Simulation summary

[r2SCAN+rVV10] hexagonal S1 Sb3 Zr5 (P63/mcm): K_0 = 126 GPa